DFT results

Q: What does HSE06 give for mercury on the silicon site in zinc-blende Si0.5Ge0.5 (ordered alloy, lowest-energy configuration for each charge state) (remark: the spin is unsure; it may have changed its form; not checked against measurements)?
A: The defect level E(0/-1) − Ev in the most stable orientation, uniaxially stressed along [110] to +1% strain is 0.334 eV.